DFT results

DFT (PBEsol) predicts that In at the Σ7 (321)[1̄11] symmetric tilt grain boundary in bcc Mo (areal solute density 1/0.93 nm⁻²) (remark: only its sign in r2SCAN was checked against measurements) has a change in Griffith work of interfacial separation per solute atom (Rice-Wang, negative if embrittling), solute kept at the site where cleavage finds it of -1.08 eV. r2SCAN meta-GGA gives Li at the Σ3 (111)[1-10] symmetric tilt grain boundary in fcc Cu (one solute atom per 0.66 nm²) (remark: only its sign was checked against measurements) a change in Griffith work of interfacial separation per solute atom (Rice-Wang, negative if embrittling), solute kept at the site where cleavage finds it of -0.37 eV and a change in work of separation per area, solute retained at the site exposed by cleavage of -0.09 J m-2.